First-principles data

According to PBE0-D3(BJ)//ωB97X-D3(BJ), the gas-phase protolysis Pt(CH3)3Cp + HBr → Pt(CH3)2CpBr + CH4 (remark: the same calculation in ωB97M-V missed its lab check on activation energies) has a 298 K enthalpy of the transition structure for elementary step 2 of 2 on the singlet PES relative to infinitely separated reactants of 92.7 kJ/mol.

At the ωB97M-V//ωB97X-D3(BJ) level, the protolytic elimination of HCl from W(NH2)2Cl4 + NH3 to form W(NH2)3Cl3 in the gas phase (remark: this method missed its lab check on activation energies) shows a 298 K enthalpy of the transition structure for elementary step 2 of 2 on the singlet PES relative to infinitely separated reactants of 8.1 kJ/mol.

According to PBE0-D3(BJ)//ωB97X-D3(BJ), gas-phase abstraction from HfI4 by GeH3 to form HfI3 and GeH3I (remark: the same calculation in ωB97M-V missed its lab check on activation energies; the saddle lies below the separated products; part of the path wasn't followed, so the barrier may be higher; strong spin-orbit coupling is left out) has a transition-state enthalpy at 298 K (relative to the separated reactants, doublet path) of 37.7 kJ/mol.

At the PBE0-D3(BJ)//ωB97X-D3(BJ) level, the gas-phase abstraction Ir(acac)(CO)2 + O → Ir(CH3C(O)CHC(CH2)O)(CO)2 + OH (acac: acetylacetonate) (remark: the same calculation in ωB97M-V missed its lab check on activation energies) shows an enthalpy change from the isolated reactants to the transition state of step 2 of 2 on the S = 1 surface at 298 K of 0.1 kJ/mol.

According to r²SCAN-D4//ωB97X-D3(BJ), the exchange reaction TaH(CH3)2Cl2(g) + AlH3(g) → TaH2(CH3)Cl2(g) + AlH2(CH3)(g) (remark: not checked against measurements) has a 298 K enthalpy of the transition structure for elementary step 2 of 2 on the singlet PES relative to infinitely separated reactants of -44.0 kJ/mol.

According to CCSD(T)//ωB97X-D3(BJ), the exchange reaction MoH(O)2Br(g) + AlH3(g) → MoH2(O)2(g) + AlH2Br(g) (remark: not checked against measurements; its basis overbinds saddles with such heavy atoms, so the barrier is probably too low) has a 298 K enthalpy of the transition structure for elementary step 1 of 2 on the singlet PES relative to infinitely separated reactants of -87.3 kJ/mol.

At the r²SCAN-D4//ωB97X-D3(BJ) level, the gas-phase ligand transfer Ir(acac)(CO)2 + AlH(CH3)2 -> IrH(CO)2 + Al(acac)(CH3)2 (acac: acetylacetonate) (remark: not checked against measurements; a lower saddle may exist) shows a 298 K enthalpy of the transition structure for elementary step 2 of 2 on the singlet PES relative to infinitely separated reactants of -130.8 kJ/mol.

According to ωB97M-V//ωB97X-D3(BJ), the gas-phase ligand exchange Ru(MeCp)2 + AlCl3 → Ru(MeCp)Cl + Al(MeCp)Cl2 (remark: not checked against measurements) has a 298 K enthalpy of the transition structure for elementary step 1 of 2 on the singlet PES relative to infinitely separated reactants of 48.2 kJ/mol.

According to r²SCAN-D4//ωB97X-D3(BJ), the exchange reaction TiBr4(g) + TiCl4(g) → TiBr3Cl(g) + TiBrCl3(g) (remark: not checked against measurements) has a 298 K enthalpy of the transition structure for elementary step 2 of 2 on the singlet PES relative to infinitely separated reactants of 18.3 kJ/mol.

At the ωB97M-V//ωB97X-D3(BJ) level, the gas-phase oxidative addition Ir(C2H4)(acac) + CH4 → IrH(C2H4)(acac)(CH3) (acac: acetylacetonate) (remark: this method missed its lab check on activation energies) shows a 298 K enthalpy of the transition structure for elementary step 2 of 2 on the singlet PES relative to infinitely separated reactants of -73.2 kJ/mol.

At the PBE0-D3(BJ)//ωB97X-D3(BJ) level, the gas-phase ligand exchange Ir(Me-amd)(CO)2 + Al(CH3)3 → Ir(CH3)(CO)2 + Al(Me-amd)(CH3)2 (Me-amd: N,N'-dimethylacetamidinate) (remark: not checked against measurements; one step's saddle wasn't found in DFT) shows a 298 K enthalpy of the transition structure for elementary step 1 of 2 on the singlet PES relative to infinitely separated reactants of -32.4 kJ/mol.

According to ωB97M-V//ωB97X-D3(BJ), the gas-phase reaction of Sc(N(CH3)2)3 with Si2H6 to form Sc(N(CH3)2)2(SiH3) and SiH3N(CH3)2 (remark: not checked against measurements) has a 298 K enthalpy of the transition structure for elementary step 2 of 2 on the singlet PES relative to infinitely separated reactants of -13.1 kJ/mol.

At the PBE0-D3(BJ)//ωB97X-D3(BJ) level, the exchange reaction NbI5(g) + TiCl4(g) → NbClI4(g) + TiCl3I(g) (remark: not checked against measurements) shows a 298 K enthalpy of the transition structure for elementary step 1 of 2 on the singlet PES relative to infinitely separated reactants of -18.8 kJ/mol.

At the PBE0-D3(BJ)//ωB97X-D3(BJ) level, the gas-phase ligand exchange Ru(acac)2(CO)2 + Al(CH3)2Cl → Ru(acac)Cl(CO)2 + Al(acac)(CH3)2 (acac: acetylacetonate) (remark: not checked against measurements) shows a 298 K enthalpy of the transition structure for elementary step 2 of 2 on the singlet PES relative to infinitely separated reactants of -77.6 kJ/mol.

At the ωB97M-V//ωB97X-D3(BJ) level, the exchange reaction BBr3(g) + TiCl4(g) → BBr2Cl(g) + TiBrCl3(g) (remark: not checked against measurements) shows a 298 K enthalpy of the transition structure for elementary step 2 of 2 on the singlet PES relative to infinitely separated reactants of 25.0 kJ/mol.

At the PW6B95-D3(BJ)//ωB97X-D3(BJ) level, the gas-phase ligand exchange Rh(C2H4)2(acac) + GeH4 → RhH(C2H4)2 + GeH3OC(CH3)(CHC(CH3)(O)) (acac: acetylacetonate) (remark: not checked against measurements; a far lower saddle may exist) shows a 298 K enthalpy of the transition structure for elementary step 1 of 2 on the singlet PES relative to infinitely separated reactants of 39.0 kJ/mol.